Computed values

Q: What does HSE06 give for an N vacancy in the interfacial region of pseudomorphic Al0.5Ga0.5N on GaN(0001) (6.2 Å deep in GaN from interface 2, the N-polar (000-1) face of GaN in contact with Al0.5Ga0.5N, 4-fold Ga coordinated) (remark: one site in one model; this method missed its lab check)?
A: The +1/0 CTL relative to the Al0.5Ga0.5N VBM is 3.34 eV, the trap depth below the Al0.5Ga0.5N conduction band edge, +1/0 transition is 0.81 eV, the 0/-1 CTL relative to the GaN VBM is 3.18 eV, the trap depth below the GaN conduction band edge, 0/-1 transition is 0.03 eV, the 0/-1 CTL relative to the Al0.5Ga0.5N VBM is 3.40 eV and the trap depth below the Al0.5Ga0.5N conduction band edge, 0/-1 transition is 0.74 eV.